{"compound": "TiIr2Ga (100)", "space_group": "I4/mmm", "system": "4.1 Å film", "method": "BLYP", "mean density of states in a window of roughly ±0.2 eV centred on EF [states/eV per atom]": 0.502}
{"compound": "VMo3 (110)", "space_group": "Fm-3m", "system": "8.7 Å film", "method": "DFT-PBEsol", "remark": "doubtful", "mean density of states in a window of roughly ±0.2 eV centred on EF [states/eV per atom]": 0.794}
{"compound": "Sc3Ru2PdIn3", "space_group": "P-62m", "method": "DFT-PBEsol", "mean density of states in a window of roughly ±0.2 eV centred on EF [states/eV per atom]": 0.785, "G_VRH [GPa]": 26.79, "VRH-averaged elastic modulus E [GPa]": 74.72, "elastic constant C11 [GPa]": 161.6, "elastic constant C12 [GPa]": 132.0, "elastic constant C13 [GPa]": 98.54}
{"compound": "SrPt2SnAs (010)", "space_group": "P21/m", "system": "4.5 Å film", "method": "DFT-PBEsol", "mean density of states in a window of roughly ±0.2 eV centred on EF [states/eV per atom]": 0.408}
{"compound": "Ti2NiAl3 (10-10)", "space_group": "P63/mmc", "system": "8.8 Å film", "method": "hybrid DFT (HSE06)", "mean density of states in a window of roughly ±0.2 eV centred on EF [states/eV per atom]": 0.341, "spin polarisation near the Fermi level [%]": -28.87, "max. atomic spin moment ms [μ_B]": 1.181}
{"compound": "Ta3TiVC5 (110)", "space_group": "I4mm", "system": "6.6 Å film", "method": "hybrid DFT (HSE06)", "mean density of states in a window of roughly ±0.2 eV centred on EF [states/eV per atom]": 0.209}
{"compound": "FeRhSe2", "space_group": "P-4m2", "system": "sheet, 3 layers", "method": "DFT (LDA)", "mean density of states in a window of roughly ±0.2 eV centred on EF [states/eV per atom]": 0.443}
{"compound": "Co2AgSn4 (10-11)", "space_group": "R-3m", "system": "10.7 Å film", "method": "HISS", "mean density of states in a window of roughly ±0.2 eV centred on EF [states/eV per atom]": 0.471}
{"compound": "W2N3 (ditungsten trinitride)", "space_group": "P63/mmc", "system": "sheet, 3 layers", "method": "DFT (LDA)", "mean density of states in a window of roughly ±0.2 eV centred on EF [states/eV per atom]": 0.422}
{"compound": "EuIn4", "space_group": "C2/m", "system": "(100) surface, 11.1 Å film", "method": "hybrid DFT (HSE06)", "mean density of states in a window of roughly ±0.2 eV centred on EF [states/eV per atom]": 0.366, "spin polarisation near the Fermi level [%]": 3.34, "max. atomic spin moment ms [μ_B]": 7.003}
{"compound": "Hf6AgSb2", "system": "(10-10) film, about 13 Å thick (on the ordered crystal's own axes), with Ti for the outermost Hf", "method": "hybrid DFT (HSE06)", "mean density of states in a window of roughly ±0.2 eV centred on EF [states/eV per atom]": 0.447, "spin polarisation near the Fermi level [%]": -1.40, "max. atomic spin moment ms [μ_B]": 1.643}
{"compound": "Ni2AuSn2", "space_group": "P3m1", "method": "DFT (LDA)", "mean density of states in a window of roughly ±0.2 eV centred on EF [states/eV per atom]": 0.412}
{"compound": "PdCuSn (001)", "space_group": "I4/mmm", "system": "6.8 Å film", "method": "DFT (r2SCAN)", "remark": "doubtful", "mean density of states in a window of roughly ±0.2 eV centred on EF [states/eV per atom]": 0.447}
{"compound": "La2WMoC3 (010)", "space_group": "Cm", "system": "3.4 Å film", "method": "DFT-PBEsol", "mean density of states in a window of roughly ±0.2 eV centred on EF [states/eV per atom]": 0.742}
{"compound": "BaMgAu2", "system": "(11-20) film, about 14 Å thick (on the ordered crystal's own axes), with Cu for the outermost Au", "method": "DFT (r2SCAN)", "mean density of states in a window of roughly ±0.2 eV centred on EF [states/eV per atom]": 0.546}
{"compound": "CaAlSi", "space_group": "I41md", "method": "DFT-PBEsol", "mean density of states in a window of roughly ±0.2 eV centred on EF [states/eV per atom]": 0.354, "G_VRH [GPa]": 44.75, "VRH-averaged elastic modulus E [GPa]": 108.9, "elastic constant C11 [GPa]": 112.7, "elastic constant C12 [GPa]": 27.24, "elastic constant C13 [GPa]": 36.69}
{"compound": "Y2Pd6Sb3 (10-10)", "space_group": "P-62m", "system": "13.1 Å film", "method": "optB86b-vdW", "mean density of states in a window of roughly ±0.2 eV centred on EF [states/eV per atom]": 0.490}
{"compound": "BaGa2Al4", "space_group": "Cmmm", "method": "r2SCAN+D3(BJ)", "remark": "doubtful", "mean density of states in a window of roughly ±0.2 eV centred on EF [states/eV per atom]": 0.282}
{"compound": "ScPdSi", "space_group": "P-6m2", "method": "hybrid DFT (HSE06)", "mean density of states in a window of roughly ±0.2 eV centred on EF [states/eV per atom]": 0.265}
{"compound": "HfNbWC3 (11-20)", "space_group": "P3m1", "system": "9.5 Å film", "method": "r2SCAN+D3(BJ)", "mean density of states in a window of roughly ±0.2 eV centred on EF [states/eV per atom]": 0.332}
{"compound": "MgPd5Al4 (110)", "space_group": "P4/mmm", "system": "6.4 Å film", "method": "DFT-PBEsol", "mean density of states in a window of roughly ±0.2 eV centred on EF [states/eV per atom]": 0.360}
{"compound": "YZn2Ge2", "space_group": "Cmcm", "method": "SG4", "mean density of states in a window of roughly ±0.2 eV centred on EF [states/eV per atom]": 0.309}
{"compound": "HfTiInN", "space_group": "P-3m1", "method": "hybrid DFT (HSE06)", "mean density of states in a window of roughly ±0.2 eV centred on EF [states/eV per atom]": 0.315}
{"compound": "PuNiC2", "space_group": "Amm2", "method": "PBEsol+SOC", "mean density of states in a window of roughly ±0.2 eV centred on EF [states/eV per atom]": 1.568, "max. atomic spin moment ms [μ_B]": 4.461, "maximum absolute local orbital moment [μ_B]": 2.360}